Calculations on a Ga atom (bonded to 5 O; to 4 O without the defect; 3.69 Å from the defect) at an O vacancy holding one H (charge -1; as H on metal; the missing O was bonded to 2 In and 1 Ga; nearest metals Ga at 1.9 Å, In at 2.0 Å, In at 2.2 Å, Zn at 3.3 Å and Zn at 3.4 Å) in reduced-density amorphous InGaZnO4 (ρ = 4.75 g cm⁻³) with DFT (r2SCAN) (remark: not checked against measurements; a learned potential made the glass; the structure isn't a minimum in HSE06; metals trap two of the electrons, and in HSE06 such forms are almost never as stable as charge +1; without the cell's charged background, about 0.2 eV higher per unit of positive charge; with the core hole its sign may differ) yield an initial-state Ga 1s binding-energy shift (relative to its element's mean in the defect-free film) of -0.27 eV and an initial-state Ga 1s binding-energy shift (relative to the same atom without the defect) of -0.33 eV.